Within rev-vdW-DF2, PbSb2S4 in R-3m, No. 166 is found to have a magnetic moment of 0.0 μB/atom.
La2PtO2 in P-3m1, No. 164 was studied in DFT-r2SCAN, where its mass per unit volume equals 8.31 g/cm³ and its crystal binding energy relative to isolated atoms equals 6.62 eV per atom.
AgCdVO4 in Fdd2, No. 43 was studied in DFT-HSE06, where its Eg (HSE06) equals 3.06 eV.
Rb2KTaOS3 in Cm, No. 8 was studied in DFT (LDA), where its magnetic moment equals 0.0 μB/atom.
Within PBEsol, quasi-harmonic to first order, CsCl-type LaMg is found to have an orientationally averaged linear TEC α at T = 300 K (GGA-PBEsol) of 13.1 ppm/K, an average αL (PBEsol, 300–1000 K) of 14.1 ppm/K, a mode-averaged Grüneisen parameter at 300 K calculated with the PBEsol functional of 1.03 and a PBEsol thermal pressure coefficient at 300 K of 1.40 MPa/K.
RbB2F7 in C2, No. 5 was studied in r2SCAN+rVV10, where its K equals 14 GPa, its modulus of rigidity (G) equals 4 GPa and its Young's modulus (Y) equals 12 GPa.
Within anisotropic Eliashberg theory in PBEsol, LaPdTl in P-62m, No. 189 is found to have a critical temperature within the anisotropic Migdal–Eliashberg formalism of 1.9 K.
Within r2SCAN+rVV10, KBi in P4/mmm, No. 123 is found to have a mass per unit volume of 6.23 g/cm³, a formation energy with respect to competing phases of 43 meV atom⁻¹, a crystal binding energy relative to isolated atoms of 2.16 eV per atom and an electronic density of states at the Fermi level N(EF) of 0.33 per eV per atom.
Within DFT-r2SCAN, tsumoite (bismuth monotelluride) is found to have a calculated bandgap of 0.0 eV.
HfTiSi in I4/mmm, No. 139 was studied in DFT-PBEsol, where its mass per unit volume equals 8.44 g/cm³ and its electronic density of states at the Fermi level N(EF) equals 0.90 per eV per atom.
Ca2Sn3O8 in C2/m, No. 12 was studied in DFT-r2SCAN, where its mass per unit volume equals 5.20 g/cm³, its formation energy with respect to competing phases equals 17 meV atom⁻¹ and its crystal binding energy relative to isolated atoms equals 5.16 eV per atom.
Within DFT-r2SCAN, Pb2InBr5 in I4/mcm, No. 140 is found to have a minimum vertical gap Eg,dir of the model's initial r²SCAN bands of 3.06 eV.